low-density amorphous structure of InGaZnO4 at 5.53 grams per cubic centimetre, O atom (bonded to 2 In, 1 Ga and 1 Zn; 2.99 Å from the defect) at an O vacancy holding one H (charge -1; as H on metal; the missing O was bonded to 1 In, 1 Ga and 1 Zn; nearest metals Ga at 1.8 Å, Zn at 1.9 Å, In at 2.6 Å, Ga at 2.8 Å and Ga at 3.4 Å) by DFT (r2SCAN) (remark: not checked against measurements; a learned potential made the glass; metals trap two of the electrons, and in HSE06 such forms are almost never as stable as charge +1; without the cell's charged background, about 0.2 eV higher per unit of positive charge; with the core hole its sign may differ) → O 1s binding energy shift in the initial-state approximation, relative to the O mean in the pristine film 0.40 eV, initial-state O 1s core-level shift (CLS) from the same atom's binding energy in the pristine structure 0.12 eV